Simulation summary

PET-OMat-S+D3(BJ) (machine-learned potential) predicts that orthorhombic LaYSe₃ (lanthanum yttrium selenide) (Pnma) has a shear modulus (Hill average) of 23.40 GPa, a Young's modulus (Hill average) of 61.80 GPa, a Poisson's ratio (Hill average) of 0.321, a longitudinal speed of sound in a polycrystal of 3.972 km/s, a transverse speed of sound in a polycrystal of 2.042 km/s and an elastic Debye temperature of 225.6 K.
PET-MAD-S 1.6 (machine-learned potential) predicts that orthorhombic Ti-Ru-Al compound Ti₂RuAl₅ (Cmmm) has a shear modulus (Hill average) of 74.32 GPa, a Young's modulus (Hill average) of 185.0 GPa, a Poisson's ratio (Hill average) of 0.244, a longitudinal speed of sound in a polycrystal of 6.921 km/s, a transverse speed of sound in a polycrystal of 4.025 km/s and an elastic Debye temperature of 539.0 K.
PBEsol gives tetragonal Zn₃MoN₄ (zinc molybdenum nitride) (I4̄2m) a shear modulus (Hill average) of 60.61 GPa, a Young's modulus (Hill average) of 161.5 GPa, an elastic constant C11 of 215.9 GPa, an elastic constant C12 of 132.1 GPa and an elastic constant C13 of 134.9 GPa.
PBEsol predicts that tetragonal BaBe₂N₂ (barium beryllium nitride) (I4/mcm) has a shear modulus (Hill average) of 62.43 GPa, a Young's modulus (Hill average) of 156.3 GPa, an elastic constant C11 of 234.1 GPa, an elastic constant C12 of 140.0 GPa and an elastic constant C13 of 33.67 GPa.
SevenNet-l3i5 (machine-learned potential) gives cubic CoGaGe (cobalt gallium germanide) (F4̄3m) a shear modulus (Hill average) of 21.65 GPa, a Young's modulus (Hill average) of 60.91 GPa, an elastic constant C11 of 128.7 GPa, an elastic constant C12 of 98.75 GPa, an elastic constant C44 of 27.70 GPa and a Poisson's ratio (Hill average) of 0.407.
PET-OMat-S (machine-learned potential) predicts that monoclinic ordered In₀.₆Ga₀.₂Al₀.₂P (Cm) has a shear modulus (Hill average) of 36.43 GPa, a Young's modulus (Hill average) of 92.33 GPa, a highest zone-centre vibration of the computed cell of 409.4 cm⁻¹, an energy of mixing from Ga4AlP5 and In4AlP5 in the Imm2 structure of 5.426 meV/atom, a Poisson's ratio (Hill average) of 0.267 and a Vickers hardness (empirical estimate) of 5.501 GPa.
PET-OMat-S (machine-learned potential) predicts that tetragonal Mn-Pt compound Mn₃Pt₂ (P4/mmm) (remark: not the ground state) has a shear modulus (Hill average) of 57.11 GPa, a Young's modulus (Hill average) of 152.3 GPa, an elastic constant C11 of 229.2 GPa, an elastic constant C12 of 71.23 GPa, an elastic constant C13 of 146.1 GPa and an elastic constant C33 of 208.7 GPa.
PET-OMAD-S (machine-learned potential) gives rhombohedral ordered Cd₀.₅Hg₀.₅Se₀.₂₅Te₀.₇₅ (R3m) a shear modulus (Hill average) of 12.52 GPa, a Young's modulus (Hill average) of 34.16 GPa, an elastic constant C11 of 62.56 GPa, an elastic constant C12 of 32.59 GPa, an elastic constant C13 of 29.95 GPa and an elastic constant C33 of 67.34 GPa.
PBEsol predicts that Ba2AlNbO6 (Fm-3m) has a shear modulus (Hill average) of 103.8 GPa, a Young's modulus (Hill average) of 259.5 GPa, an elastic constant C11 of 274.1 GPa, an elastic constant C12 of 122.8 GPa and an elastic constant C44 of 128.2 GPa.
PET-OMat-S+D3(BJ) (machine-learned potential) gives orthorhombic Cs₂H₄AsP (Imm2) a shear modulus (Hill average) of 8.48 GPa, a Young's modulus (Hill average) of 20.82 GPa, a highest zone-centre vibration of the computed cell of 2227 cm⁻¹, a Poisson's ratio (Hill average) of 0.228, a longitudinal speed of sound in a polycrystal of 2.620 km/s and a transverse speed of sound in a polycrystal of 1.556 km/s.
Stillinger-Weber (force field) gives tetragonal ordered Zn₀.₄Hg₀.₆Te (I4̄m2) a shear modulus (Hill average) of 16.18 GPa, a Young's modulus (Hill average) of 43.47 GPa, an elastic constant C11 of 73.96 GPa, an elastic constant C12 of 30.02 GPa, an elastic constant C13 of 36.69 GPa and an elastic constant C33 of 61.96 GPa.
HSE06 gives monoclinic Sr₂CaWO₆ (strontium calcium tungsten oxide) (C2/m) a shear modulus (Hill average) of 56.50 GPa, a Young's modulus (Hill average) of 147.2 GPa, a highest zone-centre vibration of the computed cell of 842.9 cm⁻¹, a Poisson's ratio (Hill average) of 0.302, a longitudinal speed of sound in a polycrystal of 5.798 km/s and a transverse speed of sound in a polycrystal of 3.087 km/s.
PET-OMAD-S (machine-learned potential) predicts that monoclinic ordered Cd₀.₂₅Zn₀.₇₅Se₀.₅S₀.₂₅Te₀.₂₅ (Cm) has a shear modulus (Hill average) of 23.18 GPa, a Young's modulus (Hill average) of 61.33 GPa, a Poisson's ratio (Hill average) of 0.323, a longitudinal speed of sound in a polycrystal of 4.068 km/s, a transverse speed of sound in a polycrystal of 2.080 km/s and an elastic Debye temperature of 239.6 K.
MACE-MPA-0 (machine-learned potential) gives TiPtCuAl (F-43m) a shear modulus (Hill average) of 36.87 GPa, a Young's modulus (Hill average) of 102.9 GPa, an elastic constant C11 of 171.7 GPa, an elastic constant C12 of 160.1 GPa, an elastic constant C44 of 96.87 GPa and a Poisson's ratio (Hill average) of 0.395.
PBEsol predicts that tetragonal KZn₂AlS₄ (potassium zinc aluminum sulfide) (I4̄2m) has a shear modulus (Hill average) of 13.25 GPa, a Young's modulus (Hill average) of 36.47 GPa, an elastic constant C11 of 93.63 GPa, an elastic constant C12 of 57.19 GPa and an elastic constant C13 of 48.82 GPa.
PET-OMat-S (machine-learned potential) predicts that cubic Ca-Y-Cu-Zn compound CaYCuZn (F4̄3m) has a shear modulus (Hill average) of 23.03 GPa, a Young's modulus (Hill average) of 59.68 GPa, an elastic constant C11 of 68.79 GPa, an elastic constant C12 of 38.61 GPa, an elastic constant C44 of 30.58 GPa and a Poisson's ratio (Hill average) of 0.296.
MACE-MPA-0 (machine-learned potential) gives TaRhCo (P63/mmc) a shear modulus (Hill average) of 111.2 GPa, a Young's modulus (Hill average) of 294.7 GPa, an elastic constant C11 of 452.3 GPa, an elastic constant C12 of 233.1 GPa, an elastic constant C13 of 162.1 GPa and an elastic constant C33 of 503.2 GPa.
PBEsol predicts that monoclinic SnSi₆C (Pm) has a shear modulus (Hill average) of 51.57 GPa, a Young's modulus (Hill average) of 131.0 GPa, a Poisson's ratio (Hill average) of 0.270, a longitudinal speed of sound in a polycrystal of 6.949 km/s, a transverse speed of sound in a polycrystal of 3.900 km/s and an elastic Debye temperature of 490.2 K.
SevenNet-0 (machine-learned potential) predicts that tetragonal Ti-Au-Zn compound TiAuZn₂ (P4/mmm) has a shear modulus (Hill average) of 36.48 GPa, a Young's modulus (Hill average) of 100.2 GPa, an elastic constant C11 of 166.9 GPa, an elastic constant C12 of 118.6 GPa, an elastic constant C13 of 104.9 GPa and an elastic constant C33 of 205.3 GPa.
PET-MAD-S 1.6 (machine-learned potential) gives tetragonal LaHfAs (lanthanum hafnium arsenide) (P4/nmm) a shear modulus (Hill average) of 33.59 GPa, a Young's modulus (Hill average) of 86.22 GPa, an elastic constant C11 of 119.1 GPa, an elastic constant C12 of 83.34 GPa, an elastic constant C13 of 36.18 GPa and an elastic constant C33 of 80.93 GPa.
EAM (force field) gives Pt8AgAu (P2/m) a shear modulus (Hill average) of 50.44 GPa, a Young's modulus (Hill average) of 140.8 GPa, a highest zone-centre vibration of the computed cell of 192.4 cm⁻¹, an energy of mixing from Pt4Ag and Pt4Au in the R-3m structure of -4.058 meV/atom, a Poisson's ratio (Hill average) of 0.395 and a longitudinal speed of sound in a polycrystal of 3.799 km/s.
PET-OMAD-S (machine-learned potential) gives tetragonal Ag₂HgGeS₄ (I4̄2m) a shear modulus (Hill average) of 16.65 GPa, a Young's modulus (Hill average) of 45.93 GPa, an elastic constant C11 of 75.17 GPa, an elastic constant C12 of 55.97 GPa, an elastic constant C13 of 56.91 GPa and an elastic constant C33 of 80.73 GPa.
Stillinger-Weber (force field) predicts that rhombohedral Hg₇SeTe₆ (R3m) has a shear modulus (Hill average) of 14.87 GPa, a Young's modulus (Hill average) of 40.04 GPa, an elastic constant C11 of 65.36 GPa, an elastic constant C12 of 33.84 GPa, an elastic constant C13 of 31.32 GPa and an elastic constant C33 of 67.52 GPa.
PET-OMAD-S (machine-learned potential) gives tetragonal Sr-Mg-Au-Ga compound SrMg₂AuGa (I4mm) a shear modulus (Hill average) of 16.03 GPa, a Young's modulus (Hill average) of 43.09 GPa, an elastic constant C11 of 54.70 GPa, an elastic constant C12 of 38.13 GPa, an elastic constant C13 of 41.61 GPa and an elastic constant C33 of 65.83 GPa.